[G₀W₀@r²SCAN, with the vacuum from r²SCAN] TmSm3O6(21-34) slab (R-3) (remark: 4f levels left out): quasiparticle ionisation energy (IE) from G_0W_0 = 6.41 eV, electron affinity χ at the G_0W_0 level = 0.30 eV
[r2SCAN] Ca5Ni2Sb (I4/mcm), (112) surface, no spin: E_surf = 0.66 J/m^2
[r2SCAN] Mg5Au4Ge (C2/m): mass per unit volume = 9.21 g/cm^3, signed distance to the hull of all other phases (positive above) = 50 meV/atom, atomisation energy per atom = 3.10 eV per atom, DOS at the Fermi level = 0.27 per eV per atom
[r²SCAN+rVV10] SrICl (Pnma): calculated energy band gap = 4.22 eV
[PBEsol] FeTi4Sb2 (I4/mcm): mass per unit volume = 6.52 g/cm^3, signed distance to the hull of all other phases (positive above) = 35 meV/atom, DOS at the Fermi level = 0.93 per eV per atom
[HSE06] BeHg3Te4 (P-43m): calculated smallest direct gap = 0.93 eV, calculated E_gap with SO coupling = 0.63 eV
[r2SCAN] Heusler Ru2TaGa (Fm-3m): mass per unit volume = 12.93 g/cm^3, atomisation energy per atom = 6.50 eV per atom, DOS at the Fermi level = 0.016 per eV per atom
[HSE06+D3] InSb3S6 (Cmc21): calculated smallest direct gap = 2.02 eV, calculated E_gap with SO coupling = 1.88 eV, mass per unit volume = 4.59 g/cm^3, signed distance to the hull of all other phases (positive above) = 117 meV/atom
[r2SCAN] Nb5HfC6 (C2/m), neutral V(C) center, C-rich: E_f = 0.18 eV
[r2SCAN] Sn3Ca(111) slab (Pm-3m): work function φ = 3.60 eV
[r²SCAN+rVV10] BiY2O(110) slab (P4/nmm): E_surf = 1.04 J/m^2
[r2SCAN] Ni3Sc2Ge5 (Cmc21): mass per unit volume = 6.92 g/cm^3, signed distance to the hull of all other phases (positive above) = 55 meV/atom, atomisation energy per atom = 4.65 eV per atom, DOS at the Fermi level = 0.33 per eV per atom
[r2SCAN] MgSb2O4 (P42/mbc): mass per unit volume = 5.12 g/cm^3, signed distance to the hull of all other phases (positive above) = -54 meV/atom, atomisation energy per atom = 4.48 eV per atom; vs observed: density = 5.09 g/cm³
[r²SCAN+rVV10] In2SiTe(102) slab (I-42d): E_surf = 0.67 J/m^2
[rev-vdW-DF2] 3R-NbSe2 (R3m): formation energy = -0.87 eV per atom
[PBEsol] Mo2Nb2C3 (C2/m): shear modulus μ = 135 GPa, Young's modulus = 339 GPa
[r2SCAN] InY3O6 (P1): ion-clamped dielectric constant (r²SCAN) = 3.84
[r²SCAN+rVV10] CaAsS3 (C2/m): depth of the in-gap state of the self-trapped hole = 0.67 eV, self-trapping energy of the hole polaron = 0.23 eV
[r2SCAN] DyPdAuSi2 (I-4m2), (112) surface: E_surf = 1.29 J/m^2
[r²SCAN+rVV10] edgarbaileyite (Hg6Si2O7): net magnetization = 0.00 μB per atom
[r2SCAN] In2Ba2Sb3 (C2/m): shear modulus μ = 13 GPa, Young's modulus = 34 GPa
[HSE06] GaInO2 (R-3m): formation energy = -1.49 eV per atom
[r²SCAN+rVV10] BiCdSb (C2/m): volume = 30.0 Å3/atom
[DD-r²SCANH with spin-orbit coupling] Ta2Mg3O8 (C2/c): DD-r²SCANH Eg(min. direct) − Eg(fundamental) = 0.00 eV